Task: estimate the DD-PBE0 on HSE06 geometries result for Sc on Hf's site next to Y on Hf's site in monoclinic HfO2 in P21/c (charge -1, spin 1/2, about C1 symmetry, nucleus: O with 3 Hf at 2.04 to 2.18 Å, 2.7 Å from the atom with the most spin) (remark: this charge is never the stable one; the sign means little, as η is near 1).
Answer: ¹⁷O quadrupole coupling constant -1.53 MHz